DFT results

Within r2SCAN, orthorhombic AlAgP2S6 in Fdd2, No. 43 is found to have a per-atom electron population of the occupied Ag(4d) states of 9.9, a barycentre of the filled part of the Ag 4d band referenced to the valence band edge Ev of -2.52 eV, a per-atom electron population of the occupied Al(3p) states of 1.7, a per-atom electron population of the occupied P(3p) states of 2.9, a per-atom electron population of the occupied S(3p) states of 4.6 and a barycentre of the filled part of the S 3p band referenced to the valence band edge Ev of -2.81 eV.

Within r2SCAN, tetragonal AlPd3Sr2Ge4 in P-4m2, No. 115 is found to have a reflectivity for light of wavelength 450 nm of 33 %, a reflectivity for light of wavelength 550 nm of 52 %, a reflectivity for light of wavelength 633 nm of 57 % and a reflectivity for light of wavelength 650 nm of 59 %.

rhombohedral CuRb4CsSb2 in R-3m, No. 166 was studied in r²SCAN+rVV10 shifted to the HSE06 gap, where its zero-frequency electronic refractive index equals 2.52, its optical permittivity ε_opt equals 6.38, its index of refraction n for 589 nm light equals 3.39, its double refraction at long wavelengths equals 0.346, its birefringence at a wavelength of 589 nm equals 0.908 and its lowest photon energy with direct absorption coefficient α_dir ≥ 1 μm⁻¹ equals 1.96 eV.

Within r2SCAN, hexagonal ZnCo5Ge3 in P6_3/mcm, No. 193 is found to have a bulk resistivity times mean free path along the axis where the product is largest of 28.0 ×10⁻¹⁶ Ω m² and a spin polarization P of the electric current of 72 %.

monoclinic RhAgF4 in C2/c, No. 15 was studied in r2SCAN, where its convex hull distance ΔE_hull equals 48 meV per atom, its cohesive energy equals 3.54 eV atom⁻¹ and its crystallographic density Dx equals 5.53 g cm⁻³.

Within r2SCAN, tetragonal Ir2TiMg in P4/mmm, No. 123 is found to have an absorption cross section per unit volume of a small sphere in water from 400 to 700 nm of 10 μm²/μm³ and an absorption cross section per unit volume of a small sphere in water from 700 to 1350 nm of 3.8 μm²/μm³.

triclinic C11H8Br2 in P-1, No. 2 was studied in r²SCAN + spin-orbit coupling, where its SOC-induced valence-band spin splitting equals 0.00 meV, its linear-in-k valence-band spin-splitting parameter equals 0.00 eV Å, its SOC-induced conduction-band spin splitting equals 0.00 meV and its CB spin-splitting coefficient α equals 0.00 eV Å.

Within r²SCAN+rVV10, monoclinic CeRb2CsI8 in P2/m, No. 10 is found to have a μ_0M_s of 0.002 T and a spin polarization ratio at the Fermi level of 88 %.